First-principles data

H2 adsorbed on amorphous WO3 with 4.1 OH per nm² (a model of tungsten's native oxide), carrying the product of Mo(PhEt)2 → Mo(PhEt)* + PhEt (1.46 nm² cell) was studied in transition-state theory on HSE06-D3(BJ)//r2SCAN+rVV10 (remark: not checked against measurements; one patch of a glass that a learned potential made; the precursor's own reaction is doubtful), where its Arrhenius activation energy of molecular desorption at 250 °C equals 0.04 eV, its log10 k_des (k_des in s⁻¹) for desorption of the intact molecule at 150 °C equals 12.7, its log10 k_des (k_des in s⁻¹) for desorption of the intact molecule at 250 °C equals 12.8, its log10 k_des (k_des in s⁻¹) for desorption of the intact molecule at 350 °C equals 12.8 and its log10 k_des (k_des in s⁻¹) for desorption of the intact molecule at 450 °C equals 12.8.
(cyclopentadienyl)tris(dimethylamido)zirconium adsorbed on a full inhibitor layer of (dimethylamino)trimethylsilane (bound by SiMe3(NMe2) + H* → SiC3H9* + C2H7N; 2.5 per nm²) on amorphous HfO2 with 6.7 OH per nm² (1.19 nm² cell) was studied in optB88-vdW//r2SCAN+rVV10 (remark: not checked against measurements; one patch of a glass that a learned potential made), where its molecular adsorption energy (negative if bound) equals -1.09 eV.
The reaction C2F3O2* + H2 → CF3COOH + H* at a full inhibitor layer of CF3COOH (bound by CF3COOH → C2O2F3* + ½ H2; 6.3 per nm²) on clean Ru(0001) (1.57 nm² cell) was studied in optB88-vdW//r2SCAN+rVV10 (remark: r2SCAN+rVV10 missed its lab check on layers' densities and losses), where its barrier height measured from the adsorbed state equals 0.91 eV, its apparent barrier (transition state vs. separated reactants) equals 0.50 eV, its reaction energy from the separated reactants to the adsorbed products equals -0.08 eV, its reaction energy between isolated reactants and isolated products equals 0.22 eV and its by-product desorption energy equals 0.30 eV.
The reaction [C8H18O3P]* + Ru(tmm)(CO)3 → [C8H18O3P]Ru(tmm)(CO)2* + CO (Ru(tmm)(CO)3 = tricarbonyl(trimethylenemethane)ruthenium) at a full inhibitor layer of octylphosphonic acid (bound by OctPO3H2 + NH2* → PC8H18O3* + NH3; 4.3 per nm²), less one molecule per cell, on a-Si3N4 with 4.3 NH2/nm² and 4.3 NH/nm² (1.16 nm² cell, gas at 10 Pa) was studied in transition-state theory on r2SCAN+rVV10 (remark: not checked against measurements; a lower path may exist; a structure isn't fully relaxed; energies may be too low, as the slab itself rearranged; from a constrained structure, not a true saddle; its edge-sharing tetrahedra may be unusually reactive; one patch of a glass that a learned potential made; the reference layer relaxed to a lower form; the slab has a lower form; with estimated vibrations), where its Ea(from adsorbed state, 250 °C) in the Arrhenius rate law equals 5.14 eV, its log₁₀ of the Arrhenius prefactor for the surface reaction starting from the adsorbed state, in s⁻¹, at 250 °C equals 13.5, its log10 k_fwd (k_fwd in s⁻¹, adsorbed reactant) at 250 °C equals -36.1 and its decadic logarithm of the reaction probability per incident molecule at 250 °C equals -48.0.